Formula, System, Theory, Remark, E_surf [J m-2]
fcc neptunium dihydride, "(111) face, 8.9 Å thick", rVV10, not the ground state; doubtful: it includes the strain energy of another functional's geometry, 1.14